DFT results

| crystal | symmetry | system | functional | result |
|---|---|---|---|---|
| LaGdCuO₄ | I4mm, no. 107 | +1.5% biaxial strain in the (001) plane, other dimensions held | DFT-PBE | largest local spin magnetic moment μ_spin 6.770 Bohr magnetons; strain energy 6.591 meV atom⁻¹; avg. in-plane stress (+ = tension) 5.286 GPa |
| TaSiC2 | P63mc | - | PET-OMat-S (machine-learned potential) | lowest optical phonon frequency at Γ (imaginary shown as negative) 50.62 1/cm |
| Fe₂Rh₃In | P3̄m1, no. 164 | +1% biaxial strain in the (11-20) plane | DFT-PBEsol | N(E) within ~0.2 eV of E_F 1.047 states/eV per atom; DOS spin polarization near E_F -79.60 %; largest local spin magnetic moment μ_spin 3.154 Bohr magnetons; strain energy 2.528 meV atom⁻¹; avg. in-plane stress (+ = tension) 2.850 GPa |
| RbNa₂Mn₂F₇ | I4/mmm, no. 139 | - | DFT-r2SCAN | magnetization M 0.00 μB per atom |